Calculated properties

In experiments on Fe (γ, Fm-3m), the ordered moment is 0.7 μB (for Fe, neutron diffraction). According to PBEsol, Fe (iron) (Fm-3m) (remark: doubtful: the k-mesh, or the interpolation on it, may be too coarse) has a density of states within about 0.4 eV of the Fermi level of 1.648 states/eV per atom, a spin polarisation near the Fermi level of -0.72 % and a largest spin moment on one atom of 0.059 μB.
Experiment gives ZnS (phase not stated) an ionisation energy of 7.5 eV (photothreshold). At the HSE06+D3(BJ) level, the 9R-zinc(II) sulfide (11-20) surface (d_slab = 3.7 Å) shows an ionization energy of 6.9 eV.
According to PBEsol, a 2D sheet of WRe₂S₆ (remark: doubtful) has a density of states within about 0.4 eV of the Fermi level of 0.718 states/eV per atom.
At the PBE level, a (10-10) slab of InN (indium(III) nitride) (d_slab = 6.2 Å) shows an ionization energy of 5.2 eV.
At the PBE level, the (110) surface of V2CN (P4/mmm) (8.3 Å film) shows a mean distance to the nearest neighbour of 1.997 Å, a distance between the film's outermost nuclei of 6.428 Å and a shortest distance between two atoms of 1.936 Å.
According to PET-OMat-S (machine-learned potential), W3Ge2Si4 (I4/mmm) has a shear modulus (Hill average) of 142.3 GPa, a Young's modulus (Hill average) of 344.1 GPa, an elastic constant C11 of 334.9 GPa, an elastic constant C12 of 140.3 GPa, an elastic constant C13 of 101.3 GPa and an elastic constant C33 of 420.6 GPa.
According to rev-vdW-DF2, TaV2B6 (R-3m) has a volume of 8 Å³/atom.
According to Stillinger-Weber (force field), ZnCd3Te2Se2 (Fmm2) has a shear modulus (Hill average) of 25.30 GPa, a Young's modulus (Hill average) of 65.30 GPa, a highest zone-centre vibration of the computed cell of 289.7 cm⁻¹, an energy of mixing from Cd2TeSe and Zn2TeSe in the P-4m2 structure of 6.411 meV/atom, a Poisson's ratio (Hill average) of 0.290 and a longitudinal speed of sound in a polycrystal of 3.852 km/s.